Computed values

amorphous La61Ti39 oxide
functional: r2SCAN with HSE06's shift
remark: a learned potential made the glass
computed Tauc gap energy ET: 4.57 eV
refractive index at 633 nm: 2.142

a-Ti–Zr–Si–O (16.7 at.% Ti, 12 at.% Zr, 4.7 at.% Si and 66.7 at.% O)
functional: r2SCAN with HSE06's shift
remark: a learned potential made the glass
computed Tauc gap energy ET: 4.28 eV
refractive index at 633 nm: 2.188

a-Si–Mg–Zr–O–N (24.4 at.% Si, 7 at.% Mg, 5.5 at.% Zr, 55.5 at.% O and 7.6 at.% N)
functional: r2SCAN with HSE06's shift
remark: a learned potential made the glass
computed Tauc gap energy ET: 4.67 eV
refractive index at 633 nm: 1.703

a-SiAsSe (atomic ratio Si:As:Se = 7:23:70)
functional: r2SCAN with HSE06's shift
remark: a learned potential made the glass; this method failed a lab check: Tauc gap, between like materials
computed Tauc gap energy ET: 1.66 eV

a-Ti–La–Zr–O (13 at.% Ti, 11.3 at.% La, 10.9 at.% Zr and 64.8 at.% O)
functional: r2SCAN with HSE06's shift
remark: a learned potential made the glass
computed Tauc gap energy ET: 4.61 eV
refractive index at 633 nm: 2.181

a-Si–Zr–O (31 at.% Si, 2.3 at.% Zr and 66.7 at.% O)
functional: r2SCAN with HSE06's shift
remark: a learned potential made the glass
computed Tauc gap energy ET: 5.84 eV
refractive index at 633 nm: 1.502

amorphous Al53Si28Li11Sr8 oxide
functional: r2SCAN with HSE06's shift
remark: a learned potential made the glass
computed Tauc gap energy ET: 6.12 eV
refractive index at 633 nm: 1.584

amorphous Si72Ca17Mg11 oxynitride with 59% N
functional: r2SCAN with HSE06's shift
remark: a learned potential made the glass
computed Tauc gap energy ET: 4.86 eV
refractive index at 633 nm: 1.845

amorphous Sb47Ge20Se33
functional: r2SCAN with HSE06's shift
remark: a learned potential made the glass; this method failed a lab check: Tauc gap, between like materials
computed Tauc gap energy ET: 0.397 eV

amorphous Al63Y28Si9 oxynitride with 29% N
functional: r2SCAN with HSE06's shift
remark: a learned potential made the glass
computed Tauc gap energy ET: 4.56 eV
refractive index at 633 nm: 1.890

amorphous Zr36Nb35Ti29 oxide
functional: r2SCAN with HSE06's shift
remark: a learned potential made the glass
computed Tauc gap energy ET: 4.17 eV
refractive index at 633 nm: 2.254

amorphous Ge25As11Te35Se29
functional: r2SCAN with HSE06's shift
remark: a learned potential made the glass; this method failed a lab check: Tauc gap, between like materials
computed Tauc gap energy ET: 0.899 eV

amorphous Zr62Ta24Hf14 oxide
functional: r2SCAN with HSE06's shift
remark: a learned potential made the glass
computed Tauc gap energy ET: 4.95 eV
refractive index at 633 nm: 2.180

a-Al–Sr–O–N (26.4 at.% Al, 22.5 at.% Sr, 29.1 at.% O and 22 at.% N)
functional: r2SCAN with HSE06's shift
remark: a learned potential made the glass
computed Tauc gap energy ET: 3.29 eV
refractive index at 633 nm: 1.954

amorphous Zr77Ge5Te18 oxide
functional: r2SCAN with HSE06's shift
remark: a learned potential made the glass
computed Tauc gap energy ET: 4.42 eV
refractive index at 633 nm: 2.151

amorphous Al38Hf33Si29 oxynitride with 45% N
functional: r2SCAN with HSE06's shift
remark: a learned potential made the glass
computed Tauc gap energy ET: 4.08 eV
refractive index at 633 nm: 2.034

amorphous Al67Ba33 oxide
functional: r2SCAN with HSE06's shift
remark: a learned potential made the glass
computed Tauc gap energy ET: 5.28 eV
refractive index at 633 nm: 1.694

a-GeAsTeS (atomic ratio Ge:As:Te:S = 14:23:23:40)
functional: r2SCAN with HSE06's shift
remark: a learned potential made the glass; this method failed a lab check: Tauc gap, between like materials
computed Tauc gap energy ET: 1.29 eV

a-Hf–Zr–Al–La–O (18.6 at.% Hf, 9 at.% Zr, 5.2 at.% Al, 1.7 at.% La and 65.5 at.% O)
functional: r2SCAN with HSE06's shift
remark: a learned potential made the glass
computed Tauc gap energy ET: 5.38 eV
refractive index at 633 nm: 2.071

a-Hf–Ti–Al–O (17 at.% Hf, 13.2 at.% Ti, 3.7 at.% Al and 66 at.% O)
functional: r2SCAN with HSE06's shift
remark: a learned potential made the glass
computed Tauc gap energy ET: 4.27 eV
refractive index at 633 nm: 2.171

a-GeSiAsSe (atomic ratio Ge:Si:As:Se = 30:12:28:30)
functional: r2SCAN with HSE06's shift
remark: a learned potential made the glass; this method failed a lab check: Tauc gap, between like materials
computed Tauc gap energy ET: 0.907 eV

amorphous Ge27Se66S7
functional: r2SCAN with HSE06's shift
remark: a learned potential made the glass; this method failed a lab check: Tauc gap, between like materials
computed Tauc gap energy ET: 1.98 eV

a-Al–Si–B–Mg–O–N (16 at.% Al, 13.1 at.% Si, 6.7 at.% B, 6.3 at.% Mg, 40.5 at.% O and 17.4 at.% N)
functional: r2SCAN with HSE06's shift
remark: a learned potential made the glass
computed Tauc gap energy ET: 5.26 eV
refractive index at 633 nm: 1.706

a-Al–Si–O (23.5 at.% Al, 13.8 at.% Si and 62.8 at.% O)
functional: r2SCAN with HSE06's shift
remark: a learned potential made the glass
computed Tauc gap energy ET: 6.09 eV
refractive index at 633 nm: 1.607